Compound & Symmetry & Case & Method & Remark & Result \\
\hline
Ir$_{2}$Si$_{3}$ & P6$_{3}$/mmc & - & r2SCAN & - & G-modulus 63 GPa; Young's modulus 171 GPa \\
GeO$_{5}$Sn$_{3}$ & P2$_{1}$ & - & r2SCANh & - & electronic contribution to the dielectric constant 5.20; minimum optical phonon frequency at q = 0 28 cm^-1; highest Γ-point phonon frequency including LO–TO splitting 779 cm^-1 \\
zircon-type hafnium orthosilicate & - & - & r2SCAN with independent particles and HSE06's gap, where absorption reaches 1 per μm & by direct transitions alone, 0.37 eV above the indirect gap & E(α = 1 μm⁻¹) 7.61 eV \\
LiCl & P63mc & (20-21) surface & r2SCAN & - & specific surface energy 0.35 J/m^2 \\
GeRbS$_{3}$Tl & C2/m & - & r2SCAN+rVV10 & - & ΔE$_{f}$ -0.82 eV per atom \\
Ca$_{4}$STe$_{3}$ & R3m & - & r2SCAN & - & calculated bandgap energy 3.06 eV \\
Hf3SiC2 & P63/mmc & (0001) surface & r2SCAN+rVV10 & - & specific surface energy 2.70 J/m^2 \\
Al$_{7}$Au$_{3}$Ho(21-31) surface & R-3c & - & PBEsol & - & specific surface energy 1.40 J/m^2 \\
Cu$_{2}$GeS$_{2}$Te$_{2}$Zn & P1 & - & HSE06 & - & mean atomic volume 22.9 A^3/atom \\
In$_{3}$Se$_{2}$ & R-3m & start: r²SCAN & G₀W₀@r2SCAN & - & excited-electron lifetime at 2 eV from one-shot GW 6.4 fs; inelastic mean free path of electrons at 2 eV from one-shot GW 3.2 nm; G0W0 hole lifetime at 2 eV 5.5 fs; hot-hole inelastic mean free path λ$_{h}$ at 2 eV from one-shot GW 2.6 nm; inelastic mean free path of electrons at 5 eV from one-shot GW 1.4 nm \\
ilmenite sodium bismuthate(V) & - & - & AMSET without the carriers' screening of phonons (r2SCAN's bands fitted to HSE06's, with spin-orbit coupling) & - & p-type carrier mobility at 600 K computed with AMSET 0.0 cm² V⁻¹ s⁻¹; (S²σ)_max for hole doping (AMSET, T = 600 K) 1.3 μW/(cm K²); AMSET thermopower at 600 K for 10¹⁹ cm⁻³ hole doping 703 μV K⁻¹; maximum p-type thermoelectric figure of merit at 600 K (assumed κ$_{L}$) 0.08; μ$_{h}$ (AMSET, 600 K, second-best axis) 0.0 cm² V⁻¹ s⁻¹; 1/τ$_{POP}$ (holes, pure crystal, 600 K) 534.1 per ps \\
Ag4TeO5 & C2/c & - & r2SCAN+rVV10 & - & ΔE$_{f}$ -0.58 eV per atom \\